{"compound": "Ag2SnSe3", "space_group": "Fdd2", "system": "(010) surface, 6.4 Å film", "method": "DFT (PBEsol)", "ionization energy [eV]": 5.16}
{"compound": "Mg6InAl", "space_group": "P4/mmm", "method": "hybrid DFT (HSE06)", "DOS near E_F (about ±0.4 eV) [states/eV per atom]": 0.363}
{"compound": "CeAu4ZnGa", "space_group": "I-4m2", "method": "WC", "remark": "doubtful: it includes the strain energy of another functional's geometry", "E_form [eV atom⁻¹]": -0.48}
{"compound": "LaTaN2O(110) slab", "space_group": "Pmc2_1", "system": "t_film = 9.9 Å", "method": "HISS", "remark": "doubtful: it includes the strain energy of another functional's geometry", "E_surf [J/m2]": 1.90}